{"formula": "Hf3InN", "sg": "Pm-3m", "xc": "r2SCAN meta-GGA", "magnetic moment [μB/atom]": 0.00}
{"formula": "monoclinic AuLiSe₂", "sg": "C2/m, no. 12", "xc": "HSE06 hybrid DFT", "calculated band gap [eV]": 0.00}
{"formula": "monoclinic SSeSi", "sg": "P2₁/c, no. 14", "xc": "HSE06+D3", "calculated band gap [eV]": 3.54}
{"formula": "cubic Laves phase Co₂Hf", "xc": "r2SCAN meta-GGA", "magnetic moment [μB/atom]": 0.68}
{"formula": "monoclinic Ca₇H₂₆Sr₆", "sg": "C2/m, no. 12", "xc": "r2SCAN meta-GGA", "calculated band gap [eV]": 2.32}
{"formula": "Ti5NbC6", "sg": "C2/m", "xc": "r2SCAN meta-GGA", "bulk modulus [GPa]": 272}
{"formula": "tetragonal BiFe₂O", "sg": "I4₁/amd, no. 141", "xc": "r2SCAN meta-GGA", "formation energy [eV/atom]": -0.31}
{"formula": "RbLiFe2Si4O12", "sg": "C2", "xc": "r2SCAN+U", "largest atomic moment [μB]": 4.01, "magnetisation [T]": 0.00, "lead of parallel spins over the best other order [meV per magnetic atom]": -15}